Computed values

nickel monosilicide (Pnma), interstitial helium diffusion, He kicks out Si and occupies its site en route, highest-energy saddle for three-dimensional diffusion, (2 Ni + 1 Si)-coordinated He, host Si displaced off-site by DFT (r2SCAN) -> closest He-Ni contact 1.77 Å, closest He-Si contact 2.09 Å, off-center displacement of He from the vacancy at the nearest ideal Si site 1.29 Å, He jump distance 2.06 Å